Simulation summary

transition-state theory on rev-vdW-DF2//r2SCAN+rVV10 run on amorphous SiO2 with 4.1 OH per 100 Å² of surface, reaction O-H* + MoOF4 → O-MoOF3* + HF at a full inhibitor layer of bis(dimethylamino)dimethylsilane (bound by SiMe2(NMe2)2 + H* → SiC4H12N* + C2H7N; 2.1 per nm²), 1.45 nm² cell, gas at 10 Pa (remark: not checked against measurements; one patch of a glass that a learned potential made; the slab has a lower form; with estimated vibrations) finished: log10 of the net rate per site in s⁻¹, ignoring competing reactions (250 °C) = -4.6, log10 of the net rate per site in s⁻¹, ignoring competing reactions (400 °C) = -3.8, log10 of the net rate per site in s⁻¹, ignoring competing reactions (550 °C) = -3.3
r2SCAN with semicore states run on amorphous InGaZnO4 of low density (5.53 g/cm³), O atom (bonded to 1 In, 1 Ga and 2 Zn at 1.91 to 2.24 Å), defect-free, quenched sample 2 (remark: such values missed their lab check; a learned potential made the glass) finished: quadrupole coupling C_Q of ¹⁷O = -1.95 MHz
DFT (PBEsol) run on hydroxylated (-111) surface of monoclinic HfO2 with 2.3 terminal OH/nm² and 2.3 bridging OH/nm², band of the O-H stretch of OH bonded to two Hf (one mode per cell) at the reacting site after the step O-H* + HfCl4 → O-HfCl3* + HCl, 1.3 nm² cell (remark: not checked against measurements; the product may have lower forms; rough, from few k-points) finished: infrared intensity (per cell, summed over both in-plane directions) = 210 km/mol
PBE0-D3(BJ)/SMD//B3LYP-D4 run on Si–F bond cleavage in Si(OH)2F-F via acid hydrolysis with H3O⁺ in water, 3 further explicit waters, etchant at 1 mol/L, an alternative to the lowest path found, associative path (remark: this method missed its lab check; probably too high, as the hydronium must stay beside the bond) finished: Gibbs energy barrier at 25 °C (largest rise from the reactants or any minimum reached first) = 89.2 kJ/mol
DFT (r2SCAN) run on cubic beryllium telluride [#216], slip by 1/6[11-2] on the (111) plane, in the glide set (remark: not checked against measurements) finished: unstable stacking fault energy (relaxed only along the normal) = 841 mJ/m², fraction of the slip at the energy's maximum (relaxed only along the normal) = 0.5, greatest restoring stress (relaxed only along the normal) = 12.41 GPa, fault energy after the whole slip (relaxed only along the normal) = 27.7 mJ/m²
r2SCAN+rVV10 run on amorphous Al2O3 with 7.2 OH per 100 Å² of surface, Mo(C6H6)2 adsorbed on a full inhibitor layer of bis(dimethylamino)dimethylsilane (bound by SiMe2(NMe2)2 + H* → SiC4H12N* + C2H7N; 1.8 per nm²), 1.11 nm² cell (remark: one patch of a glass that a learned potential made; the slab has a lower form) finished: shortest distance from the molecule's H to the surface's O = 2.47 Å, height of the precursor's Mo above the undisturbed layer's top heavy atom = 2.5 Å, net Bader charge of the adsorbed molecule = 0.01 e
DFT (r2SCAN) run on zincblende aluminum phosphide [#216], Co atom occupying an Al lattice site finished: distance from the Co atom to its nearest neighbour, P (charge +1) = 2.23 Å, displacement of the Co atom from the lattice site (charge +1) = 0.03 Å, distance from the Co atom to its nearest neighbour, P (charge 0) = 2.27 Å, displacement of the Co atom from the lattice site (charge 0) = 0.01 Å, distance from the Co atom to its nearest neighbour, P (charge -1) = 2.31 Å, displacement of the Co atom from the lattice site (charge -1) = 0.02 Å
ωB97M-V//ωB97X-D3(BJ) run on the gas-phase dissociation SiH2(NEt2) → SiH2 + NEt2 (remark: not checked against measurements) finished: bond dissociation energy at 0 K = 2.80 eV
hybrid DFT (HSE06) run on Al in place of Si in the a-SiO2 stack between Mo(110) electrodes, with an added 1.8 O/nm², 3.2 Å from the electrode's outer plane at interface 1, in the amorphous SiO2, at a site bonded to 4 O, 8.9×10¹³ per cm² (remark: one site in one model) finished: number of Bader electrons that the electrode gains from the defect = -0.36, Bader charge of the Al atom = 2.57 e
ωB97M-V//ωB97X-D3(BJ) run on bimolecular oxidative-addition reaction between Co(CO)2(NO)(g) and CH4(g) producing CoH(CH3)(CO)2(NO)(g) (remark: this method missed its lab check on transition metals' reaction enthalpies; spin-contaminated; a species has a lower, rearranged form; the path may end in a higher isomer of the product) finished: reaction enthalpy at 298 K = 97.8 kJ/mol, Gibbs energy of reaction at 100 °C and 1 bar = 153.6 kJ/mol, Gibbs energy of reaction at 200 °C and 1 bar = 168.6 kJ/mol, Gibbs energy of reaction at 300 °C and 1 bar = 183.3 kJ/mol, Gibbs energy of reaction at 400 °C and 1 bar = 197.8 kJ/mol
DFT (PBEsol) run on NaTl-type LiZn [#227] finished: lattice constant a = 6.0564 Å; vs measured: a = 6.222 Å (NaTl type (B32))
RPBE run on SiH2 adsorbed on Ru(0001) bearing a monolayer H overlayer in fcc hollows, coverage 0.99 per nm², intact (remark: a bond of the surface opens) finished: shortest bond from adsorbate Si to surface Ru = 2.38 Å
r2SCAN+rVV10 run on substrate-free ZrO2 film with a thickness of 8 cation layers, cut parallel to the (011) plane of the polar Pca21 crystal, polar axis c, with 3 H2O taken up on each face and 1 × (H⁺ taken off on the positive face and H⁺ added on the negative face) per 38 Å² cell (remark: not checked against measurements) finished: change from the bulk in the spacing between cation layers 7 and 8 (counted from the polarization's positive face) = -4.4 %
r2SCAN+rVV10 run on bare Si(100)-p(2×2) buckled-dimer surface, etch step CCl4(g) → CCl (on 3 Si) + 3 Cl (each on 1 Si), with the surface's Si-Si parted (CCl4 breaking its C-Cl bond), 1.18 nm² cell (remark: not checked against measurements) finished: reaction energy (from the separated reactants to the product) = -6.24 eV
harmonic transition-state theory on RPBE//rev-vdW-DF2 run on Ir(CH2CHCH2)(CO)3* dissociation to Ir(CH2CCH2)(CO)3* + H* at the (211) surface of iridium (remark: it probably has a faster way to split) finished: log10 of the forward rate constant in s⁻¹ (200 °C) = 13.0, log10 of the forward rate constant in s⁻¹ (300 °C) = 13.1, log10 of the forward rate constant in s⁻¹ (400 °C) = 13.1, log10 of the backward rate constant in s⁻¹ (300 °C, per site at unit coverages) = 1.9, log10 of the reaction probability per collision from the gas (300 °C) = 0.0
r2SCAN+rVV10 run on amorphous SiC:H with a hydrogen content of 42 at.% (simulation cell Si40C44H60), one N2 molecule, at one cell's bottleneck, in a ring of 9 Si and 9 C atoms, centred 1.45 Å from the nearest atom of the undisturbed glass, closest contact N to H 1.95 Å, at the transition state (remark: the glass is a bond-switching model) finished: Bader charge of the molecule = -0.12 e, bond length in the molecule = 1.120 Å, largest displacement of an atom of the glass = 1.22 Å, strain energy of the glass = 0.92 eV
ωB97M-V//ωB97X-D3(BJ) run on gaseous RuOBr2, name: dibromooxoruthenium (remark: not checked against measurements; a ground state's spin is unsure) finished: vertical ionization energy = 9.68 eV, adiabatic ionization energy = 9.62 eV, vertical electron affinity = 2.89 eV, adiabatic electron affinity = 3.18 eV
LAK on r2SCAN geometries run on heavily germanium-doped InP (F-43m, 1.2×10²¹ dopant atoms/cm³ on 6.25% of the phosphorus sites), periodic array of neutral dopants, at the undoped r2SCAN+rVV10 lattice, no spin-orbit coupling (remark: not checked against measurements) finished: calculated band gap of the undoped host = 1.605 eV
r2SCAN+rVV10 run on Hf0.5Zr0.5O2 in the tetragonal P42/nmc structure with Gd replacing 18.8% of the cations, charge-balanced by vacancies on 4.69% of the O sites, stress-free, one quasi-random Hf13Zr13Gd6O61 cell (remark: the tetragonal cell is distorted, and is tetragonal only on average; nearer to cubic than to tetragonal) finished: density = 8.253 g/cm³, effective polar phonon frequency = 249 cm-1
r2SCAN-D4/SMD//B3LYP-D4 run on rupture of the Ge–H bond of the Ge model cluster Ge(GeH3)(OH)2–H by HF(aq), 3 further explicit waters, etchant at 1 mol/L, associative path (remark: this method missed its lab check) finished: Gibbs energy of the reactant complex relative to the separated reactants (25 °C) = 13.9 kJ/mol, Gibbs energy of the intermediate relative to the separated reactants (adduct, 25 °C) = 50.6 kJ/mol, Gibbs energy of the second transition state relative to the separated reactants (Ge-H breaks and H transfer, 25 °C) = 93.1 kJ/mol, Gibbs energy of the product complex relative to the separated reactants (25 °C) = -20.0 kJ/mol
RPBE on r2SCAN geometries run on CuAl2 [I4/mcm], Li on Cu's site (remark: not checked against measurements) finished: solution energy (against bulk Li and bulk Cu) = 0.58 eV
HSE06 ΔSCF run on Al2O3 on Al0.25Ga0.75N(0001), O atom (bonded to 3 Al at 1.76 to 1.86 Å; 2.9 Å from the defect's centre; 1.3 Å into the amorphous Al2O3 from the interface at the N face (000-1) of Al0.25Ga0.75N) at an O vacancy (charge 0; 3.9 Å into the amorphous Al2O3 from the interface at the N face (000-1) of Al0.25Ga0.75N) in a stack (remark: atoms' shifts narrowly missed their lab check; one small model of the interface; the glass has partly ordered) finished: core-level O 1s binding-energy shift (relative to the same atom without the defect) = -0.34 eV
r2SCAN+rVV10 run on 4-layer stack of H-MoTe2 in AbA BcB CaC AbA stacking, sites lettered from the bottom, anions in capitals finished: spacing between the facing atomic planes of layers 1 and 2 (from the bottom) = 3.567 Å, spacing between the facing atomic planes of layers 2 and 3 (from the bottom) = 3.561 Å, spacing between the facing atomic planes of layers 3 and 4 (from the bottom) = 3.568 Å
r2SCAN+rVV10 run on vacancy-compensated Co-doped ZrO2 (monoclinic, P21/c) with 3.12% Co on cation sites and 1.56% vacancies on O sites, stress-free, one quasi-random Zr31CoO63 cell finished: monoclinic angle = 99.3 degrees, volume per cation site = 35.00 Å³, net spin moment of the cell (from a start with parallel spins) = 3 μB
DD-PBE0 on HSE06 geometries run on 4H-silicon carbide, Fe interstitial, 4H polytype, charge -1, spin 1/2, about C1 symmetry, nucleus: Si with 4 C at 1.88 to 2.03 Å and 1 Fe at 2.19 Å, 2.19 Å from the atom with the most spin (remark: the isotropic part lacks core polarization) finished: isotropic ²⁹Si hyperfine coupling a = 10.2 MHz, axial ²⁹Si hyperfine coupling b (A∥ = a + 2b) = -4.13 MHz
optB88-vdW//rev-vdW-DF2 run on the reaction CH3C(C)CH2* + O* → CH3C(C)CH* + OH* on Mo(110) (remark: not checked against measurements) finished: reaction energy (each species adsorbed separately) = 0.66 eV
rev-vdW-DF2 run on decomposition of chemisorbed or physisorbed CH3C(CH2)OH to surface-bound CH3C(CH)OH and H on Ni/Si-terminated NiSi(111) finished: C-H distance in the transition state (breaking bond) = 1.49 Å, magnitude of the transition state's imaginary frequency (rigid slab) = 955 cm-1, net Bader charge on the adsorbate in the transition state = -0.62 e, zero-point correction to the forward barrier = -0.17 eV
HISS run on O vacancy decorated with 2 F atoms near the amorphous Al2O3/amorphous SiO2 interface, 1.2 Å into the amorphous Al2O3 from interface 1 (remark: one site in one model; shallow levels aren't counted; includes a wider rearrangement of the stack) finished: stable charge across the gap of amorphous Al2O3 = 0.00 e
r2SCAN+rVV10 run on sphalerite-type GaN with 4.17% Be occupancy of the cation sites and 4.17% O occupancy of the anion sites, stress-free, one quasi-random Ga46Be2N46O2 cell (remark: not checked against measurements) finished: lattice constant a = 4.470 Å
DFT (r2SCAN) run on O interstitial in 1:3:6 (In:Ga:Zn) amorphous In-Ga-Zn oxide, charge 0, as a peroxide ion, with O bonded to Ga at 1.94 Å, Ga at 1.97 Å, Zn at 2.35 Å, and O bonded to Zn at 2.06 Å, Zn at 2.32 Å, Zn at 2.49 Å (remark: a learned potential made the glass; the holes would rather be in the valence band) finished: O-O bond length = 1.496 Å, highest harmonic wavenumber of the defect's atoms, with the host held = 853 cm-1, mean Bader charge of that O = -0.73 e
optB88-vdW//rev-vdW-DF2 run on reaction RuCp2(g) + SiCl4(g) + 7 H2(g) → RuSi(s) + 5 C2H4(g) + 4 HCl(g) (remark: this method missed its lab check, putting depositions too far uphill) finished: electronic reaction energy = 1.71 eV, reaction free energy with each gas at 1 bar (200 °C) = 1.32 eV, reaction free energy with each gas at 1 bar (300 °C) = 1.10 eV, reaction free energy with each gas at 1 bar (400 °C) = 0.90 eV
HSE06 ΔSCF on r2SCAN+rVV10 geometries run on hydroxylated MgO(111), with 13.1 bridging OH per nm², C atom (in C6H18HfN3; bonded to 3 H and N; one of 6 alike) of the adsorbed product of the step O-H* + Hf(NMe2)4 → O-Hf(NMe2)3* + HNMe2, coverage 1.09 per nm² (remark: its lab check passed, but had no case like this; the product may have lower forms) finished: core-level C 1s binding energy (from the vacuum level of the adsorbate-free surface, calibrated to one measured line) = 288.23 eV